Calculations on the reaction Ga(C2H5)2* → GaH(C2H5)* + C2H4(g) (β-hydride elimination; the group's β H atom goes to the Ga atom that bore the alkyl) at the two atoms of one dimer (Si-Ga(C2H5)2 and Si-H) on otherwise H-covered Si(001)-2×1 (2.36 nm² cell) with r2SCAN+rVV10 (remark: the saddle covers only part of the step) yield a H-Ga distance at the transition state (a bond that the reaction forms) of 1.66 Å, a C-H distance at the transition state (a bond that the reaction breaks) of 1.75 Å, a Ga-C distance at the transition state (a bond that the reaction breaks, shorter of two) of 2.16 Å, a Ga-C distance at the transition state (a bond that the reaction breaks, longer of two) of 2.29 Å and a lower bound on the transition state's imaginary frequency of 638 cm-1.
Calculations on the reaction C2H5* → H* + C2H4(g) (β-hydride elimination; the group's β H atom goes to a surface Ga atom that is two bonds from its site) at two bonded surface atoms (Ga-C2H5 and bare As) on otherwise clean GaAs(111)A-2×2 (surface supercell of 1.66 nm²) with r2SCAN+rVV10 yield a H-Ga distance at the transition state (a bond that the reaction forms) of 1.66 Å, a C-H distance at the transition state (a bond that the reaction breaks) of 1.77 Å, a Ga-C distance at the transition state (a bond that the reaction breaks, shorter of two) of 2.35 Å, a Ga-C distance at the transition state (a bond that the reaction breaks, longer of two) of 3.30 Å and a lower bound on the transition state's imaginary frequency of 629 cm-1.
With r2SCAN+rVV10, we obtain for the ligand transfer F* + AlH(CH3)2 → H* + AlF(CH3)2, which hands H to a top Ga atom (originally bonded to 3 F and 2 O) on β-Ga₂O₃(010) slab with a fluorinated surface holding 11.6 F per nm² (cell area 1.37 nm²) (remark: the surface is metastable, as it has a lower form) a H-Ga distance at the transition state (a bond that the reaction forms) of 1.55 Å, a Al-F distance at the transition state (a bond that the reaction forms) of 2.60 Å, a Al-H distance at the transition state (a bond that the reaction breaks) of 1.99 Å, a F-Ga distance at the transition state (a bond that the reaction breaks) of 2.54 Å and a lower bound on the transition state's imaginary frequency of 70 cm-1.